Simulation summary

| Crystal | Space group | Method | Result |
|---|---|---|---|
| Mg2Ag5 intermetallic | C2/c | r2SCAN | Bader partial charge averaged over Mg sites 1.55 e; Bader partial charge averaged over Ag sites -0.62 e |
| α-RuI3 | R-3 | HSE06 | max. abs. magnetic moment per Ru atom (within atomic spheres) 0.80 μB |
| ScMg3Au12 intermetallic | P4/mmm | r2SCAN | Re εr at 633 nm wavelength -13; dielectric loss factor ε″ at 633 nm wavelength 9.0 |
| mercury gold telluride (HgAu2Te2) | C2/m | r2SCAN+rVV10 | conduction-band density-of-states effective mass 0.32 m_0; conduction-band effective DOS at room temperature 4.5e+18 cm⁻³; splitting between the lowest and second-lowest conduction bands 1.84 eV; hole effective mass 0.16 m_0; hole DOS mass mdh 0.42 m_0; 300 K effective density of valence-band states NV 6.9e+18 cm⁻³ |
| lithium antimonide (Li2Sb) | P-62c | r2SCAN | Bader partial charge averaged over Li sites 0.87 e; Bader partial charge averaged over Sb sites -1.74 e |
| gadolinium silicide (GdSi) | Pnma | r2SCAN | small-sphere absorption in water over the 400–700 nm range 13 μm²/μm³; small-sphere absorption in water over the 700–1350 nm range 5.8 μm²/μm³ |
| titanium tungsten nitride (Ti7WN8) | Fm-3m | r2SCAN | modulus of rigidity 190 GPa; elastic modulus (E) 473 GPa; transverse contraction ratio 0.25; volumetric mass density 6.86 g/cc; hydrostatic bulk modulus 309 GPa; universal anisotropy 0.26 |
| GaAl intermetallic | C2/m | r2SCAN | Bader partial charge averaged over Ga sites -0.43 e; Bader partial charge averaged over Al sites 0.43 e |
| TlBrF | Pm | r2SCAN+rVV10 | hole DOS mass mdh 1.4 m_0; 300 K effective density of valence-band states NV 4.2e+19 cm⁻³; E(VB) − E(VB−1) 0.22 eV |
| sodium barium tungsten fluoride (Na2BaWF8) | P-1 | HSE06 | max. abs. magnetic moment per W atom (within atomic spheres) 0.91 μB |
| Cs2LiEuI6 | Fm-3m | r2SCAN+rVV10 | magnitude of the Eu spin magnetic moment with spin-orbit coupling 6.45 μB; net μ_spin (SOC) 6.15 μB per formula unit |
| Tl2Ge2S5 | C2/c | r2SCAN+rVV10 | Pugh's ratio B/G 2.25; longitudinal speed of sound 2.63 km/s; S-wave velocity VS 1.39 km/s; average sound velocity 1.55 km/s; θ_Debye 156 K; κph,min 0.34 W/mK |
| C6H5N2O6Rb | P2_1/c | r2SCAN+rVV10 | Rb 4p electron count per atom (filled states) 6.0; normalized first moment of the occupied Rb 4p projected density of states about the VBM -8.60 eV; C 2p electron count per atom (filled states) 2.7; normalized first moment of the occupied C 2p projected density of states about the VBM -5.12 eV; O 2p electron count per atom (filled states) 4.6; normalized first moment of the occupied O 2p projected density of states about the VBM -3.50 eV |
| manganese thorium iodide (MnThI6) | P-31m | r2SCAN+U+rVV10 | nearest-neighbour Mn–I distance 2.94 angstrom; nearest-neighbour Th–I distance 3.07 angstrom |
| yttrium zinc germanide (Y2Zn3Ge) | Fmmm | r2SCAN | density of states at the Fermi energy 0.59 per eV per atom |
| Au3Zn5 | C2/m | r2SCAN | imaginary part of the dielectric constant due to interband transitions at 0.5 eV 80; imaginary part of the dielectric constant due to interband transitions at 0.75 eV 73; imaginary part of the dielectric constant due to interband transitions at 1 eV 53; imaginary part of the dielectric constant due to interband transitions at 1.25 eV 53; imaginary part of the dielectric constant due to interband transitions at 1.5 eV 55; imaginary part of the dielectric constant due to interband transitions at 2 eV 36 |
| gallium aluminum antimonide (GaAlSb2) | P-4m2 | r2SCAN+rVV10 | volume per atom 28.8 Å³/atom |
| C6H15N3O7 | P2_1 | HSE06 | theoretical direct band gap 5.75 eV; theoretical energy gap including spin-orbit interaction 5.73 eV |
| PdPtCuAl intermetallic | Pmmm | r2SCAN | bulk modulus 197 GPa |
| rubidium magnesium titanium bromide (RbMgTiBr6) | C2/c | r2SCAN+U+rVV10 | enthalpy of formation -1.64 eV atom⁻¹ |
| La2Rh4Ge3Bi | P-4m2 | r2SCAN | Vzz at the La nucleus 6.55 ×10²¹ V/m²; EFG asymmetry parameter η at the La site 0.24; La quadrupolar coupling magnitude 32.6 MHz; max. NQR freq. (La) 6.95 MHz; Vzz at the Bi nucleus -44.2 ×10²¹ V/m²; EFG asymmetry parameter η at the Bi site 0.00 |
| cesium strontium protactinium oxide (Cs2SrPa2O7) | I4/mmm | r2SCAN shifted to the HSE06 gap with spin–orbit coupling | photon energy at which the direct absorption coefficient reaches 1 μm⁻¹ 5.12 eV; theoretical offset of the absorption onset above the band gap 0.54 eV; photon energy at which the direct absorption coefficient reaches 10 μm⁻¹ 5.92 eV; absorption coefficient at 589 nm from direct transitions 0.00 per μm; ideal PCE at 0.5 μm absorber thickness (direct transitions only) 0.0 % |
| InCrCl2F | P4/mmm | r2SCAN+U | ab-plane effective electron mass 0.55 m_0; electron effective mass along c 7.5 m_0 |
| Sc4RhAl12 intermetallic | Im-3m | r2SCAN | elastic modulus c11 191 GPa; elastic modulus c12 53.4 GPa; elastic modulus c44 67.7 GPa |